According to r2SCAN+rVV10 with HSE06 band edges, Zn_Mg in MgZnSe2 (R3m) (optimal growth conditions for forming the defect) has a ΔHf (EF = E_VBM + Eg/2) of -0.06 eV.

According to r2SCAN with HSE06 band edges, F_O in monoclinic tungstia (P2_1/c) (lattice site 4e (0.02, 0.24, 0.74), growth environment where the defect forms most readily) (remark: further charges may be stable) has a ΔHf (EF = E_VBM + Eg/2) of -1.39 eV.

According to r2SCAN with HSE06 band edges, N_O in monoclinic double perovskite Sr2InNbO6 (lattice site 4e (0.19, 0.21, 0.46), growth environment where the defect forms most readily) (remark: further charges may be stable) has a ΔHf (EF = E_VBM + Eg/2) of 2.19 eV.

At the r2SCAN+rVV10 with HSE06 band edges level, In on Cd's site in Cd2Ge2As3P (C2) (in the growth that favours it most) shows a ΔHf (EF = E_VBM + Eg/2) of 0.20 eV.